Calculated properties

The reaction [C5H7O2]* + HfI4 → I* + [C5H7O2]HfI3 at a full inhibitor layer of acetylacetone (enol) (bound by Hacac + NH2* → C5H7O2* + NH3; 3.4 per nm²), less one molecule per cell, on amorphous Si3N4 with 4.3 NH2 and 4.3 NH per 100 Å² of surface (1.16 nm² slab cell, gas phase at 10 Pa) was studied in transition-state theory on r²SCAN+rVV10 (remark: not checked against measurements; its edge-sharing tetrahedra may be unusually reactive; one patch of a glass that a learned potential made; the slab has a lower form; with estimated vibrations), where its log10 of the desorption rate constant of the gaseous product in s⁻¹ at 250 °C equals 12.0 and its log10 of the reactive sticking coefficient at 250 °C equals -10.4. The reaction O-H* + GeH4 → O-GeH3* + H2 on amorphous SiO2 with 4.1 OH/nm² (1.45 nm² slab cell, gas phase at 10 Pa) was studied in transition-state theory on ωB97M-V//r²SCAN+rVV10 (remark: not checked against measurements; one patch of a glass that a learned potential made; the slab has a lower form), where its log10 of the desorption rate constant of the gaseous product in s⁻¹ at 250 °C equals 12.9.